Calculated properties

Crystal & Space group & Functional & Magnetic moment [μB/atom] \\
\hline
Rb$_{2}$CrNpS$_{4}$ & P2/m & r2SCAN+rVV10 & 0.88 \\
Nb$_{3}$Fe$_{8}$Al & P3m1 & r²SCAN & 1.35 \\